complex of CrO2(CH3)Cl with Al(CH3)2Cl formed when CrO2Cl2 and Al(CH3)3 exchange ligands in the gas phase, multiplicity: singlet
functional: ωB97M-V//ωB97X-D3(BJ)
remark: not checked against measurements
relative enthalpy ΔH at 298 K (isolated reactants taken as zero): -161.1 kJ mol⁻¹

α-cristobalite SiO2(101) with 2.4 OSiMe3 and 2.4 OH per nm²
functional: HSE06//r²SCAN+rVV10
remark: one of several forms of this termination; a thin slab's edges, which may be those of its other face
VBM vs. vacuum: -7.51 eV

m-hafnium dioxide, Al–H complex (Al_Hf–H_i), charge +1, spin 1/2, about C1 symmetry, nucleus: Hf with 7 O at 2.02 to 2.25 Å, 2.2 Å from the atom with the most spin
functional: DD-PBE0 on HSE06 geometries
remark: a lower, rearranged state exists; the isotropic part lacks core polarization
¹⁷⁷Hf isotropic hyperfine parameter a_iso: -13.0 MHz
¹⁷⁷Hf anisotropic hyperfine parameter b (A∥ = a + 2b): 0.70 MHz

wurtzite aluminium nitride, C interstitial (C_i), in the q = -2 charge state
functional: r²SCAN
remark: such values missed their lab check, which had only other elements
Al 2p initial-state CLS (binding-energy scale, perfect-crystal reference) of one atom at a distance of 1.8 Å from the defect centre: -2.07 eV
mean initial-state Al 2p binding energy shift of 2 atoms at 1.9 Å from the defect centre, relative to the pristine crystal: -1.48 eV
Al 2p initial-state CLS (binding-energy scale, perfect-crystal reference) of one atom at a distance of 2.0 Å from the defect centre: -1.19 eV
Al 2p initial-state CLS (binding-energy scale, perfect-crystal reference) of one atom at a distance of 2.9 Å from the defect centre: -1.46 eV
mean initial-state Al 2p binding energy shift of 2 atoms at 3.4 Å from the defect centre, relative to the pristine crystal: -0.66 eV

interstitial C at the asymmetric 40.5° grain boundary (5 -14 3)/(-5 -13 6) (Σ23) in bcc Mo, site ranked 25 of 82 from the most stable by a learned potential, 0.66 solute atoms per nm²
functional: r²SCAN + Landauer transport
remark: this method missed its lab check on pure metals' clean boundaries
ΔRA relative to the clean boundary: 0.070 fΩ m²
Sharvin-corrected specific resistance: 0.998 fΩ m²
average electron reflection coefficient, incident from the (5 -14 3) grain: 55.2 %
average electron reflection coefficient, incident from the (-5 -13 6) grain: 54.5 %
area-normalized Landauer conductance: 0.5497 ×10¹⁵ S/m²

substitutional Co impurity at a lattice site 2.2 Å beneath the (110) surface of Ta
functional: rev-vdW-DF2
remark: this method missed its lab check on pure metals; its moment differs between functionals, so its structure may too; reference state: a lower magnetic state may have been missed
seg. energy (ref. like site at depth 4.6 Å, negative favors this site): 0.33 eV

clean Ru(0001) surface, reaction C4H11OSi* + H2O → SiMe3(OMe) + OH* at a full inhibitor layer of methoxytrimethylsilane (bound by SiMe3(OMe) → SiC4H11O* + ½ H2; 2.5 per nm²), 1.57 nm² surface unit cell, gas-phase pressure of 10 Pa
functional: transition-state theory on optB88-vdW//r²SCAN+rVV10
remark: r2SCAN+rVV10 missed its lab check on layers' densities and losses; includes a rearrangement of the surface; some of the layer's molecules broke further as it was packed
E_a(from adsorbed state, 250 °C) in the Arrhenius rate law: 0.71 eV
log10 of the surface reaction rate constant relative to the adsorbed state, k in s⁻¹, T = 250 °C: 7.8

two-atom system of uncharged Sn and Au in free space, lowest-energy state found, zero impact parameter, as a function of c.m. collision energy
functional: scalar-relativistic r²SCAN
remark: not checked against measurements
closest-approach distance at 1 eV: 1.966 Å
closest-approach distance at 3 eV: 1.891 Å
closest-approach distance at 10 eV: 1.735 Å
closest-approach distance at 30 eV: 1.533 Å
closest-approach distance at 100 eV: 1.270 Å
closest-approach distance at 300 eV: 1.018 Å

C2H6 adsorbed on bare Ge(100), with buckled dimers (p(2×2)), coverage 0.78 per nm², intact
functional: r²SCAN+rVV10
shortest nonbonded distance from H of the adsorbed species to Ge of the substrate surface: 2.77 Å
largest change in C-H bond length on adsorption: 0.006 Å
largest adsorption-induced change in C-C bond length: -0.001 Å

beta-Si3N4 (P63/m), P on Si's site next to interstitial H, charge 0, atom: P with 3 N at 1.73 to 1.79 Å, part of the defect
functional: r²SCAN
net Bader charge on P in the ground state: 1.95 e

two-atom system of uncharged Sc and Rh in free space, lowest electronic state found, relative to the separated-atom limit
functional: scalar-relativistic Hartree-Fock
remark: not checked against measurements
interaction energy at a separation of 0.6 Å: 935.6 eV
interaction energy at a separation of 0.7 Å: 535.7 eV
interaction energy at a separation of 0.8 Å: 305.6 eV
interaction energy at a separation of 0.9 Å: 179.7 eV
interaction energy at a separation of 1 Å: 108.8 eV
interaction energy at a separation of 1.1 Å: 66.85 eV

elementary step W(OH)F4(ads) + H(ads) → WF4(ads) + H2O(ads) on tetragonal WSi2(112) with Si termination
functional: harmonic transition-state theory on RPBE//rev-vdW-DF2
remark: only an estimate, as no saddle converged
log₁₀(k_1/s⁻¹), forward step, per site with θ = 1 for each adsorbed reactant, T = 200 °C: -4.3
log₁₀(k_1/s⁻¹), forward step, per site with θ = 1 for each adsorbed reactant, T = 300 °C: -0.9
log₁₀(k_1/s⁻¹), forward step, per site with θ = 1 for each adsorbed reactant, T = 400 °C: 1.5
300 °C reverse rate constant per site at unit coverages, log10(k/s⁻¹): 6.7

gaseous InMe2(O2CH)⁺, doublet, cation of: (formato)dimethylindium
functional: ωB97X-D3(BJ)
zero-point energy E_ZP: 2.548 eV

Si3N4/Al0.25Ga0.75N structure with polar interfaces, Si atom (bonded to 5 N at 1.81 to 1.92 Å; 3.1 Å into the amorphous Si3N4 from the interface at the N face (000-1) of Al0.25Ga0.75N) in a stack
functional: PBEsol ΔSCF on HSE06 geometries
remark: atoms' shifts narrowly missed their lab check; one small model of the interface; the frozen core made Si's shifts 12% too large in test molecules
Si 2p binding energy shift relative to the average inside the amorphous Si3N4: 0.24 eV
Si 2p XPS shift (initial-state part, referenced to the average peak position inside the amorphous Si3N4 film): 0.46 eV
final-state (relaxation) component of the Si 2p chemical shift referenced to the mean peak position inside the amorphous Si3N4: -0.22 eV

cubic iridium (#225), free-standing (111) nanofilm (thickness 0.67 nm), thickness: 3 atomic layers, top-side adsorbate: ordered Cl at 7.8 atoms/nm², temperature: 300 K, transport direction: [1-21]
functional: RPBE on rescaled r²SCAN geometries
remark: not checked against measurements; the adsorbed atoms are so close that they probably repel and overlap
conductance per unit width in the ballistic limit (Fermi energy shifted by -0.2 eV): 14.2 G₀/nm
conductance per unit width in the ballistic limit (Fermi energy shifted by -0.1 eV): 14.4 G₀/nm
conductance per unit width in the ballistic limit (Fermi energy shifted by +0.1 eV): 14.5 G₀/nm
conductance per unit width in the ballistic limit (Fermi energy shifted by +0.2 eV): 14.8 G₀/nm

the gas-phase dissociative electron attachment e⁻ + ScOF → ScO + F⁻
functional: r²SCAN-D4//ωB97X-D3(BJ)
remark: not checked against measurements
thermodynamic threshold (T = 0 K): 2.82 eV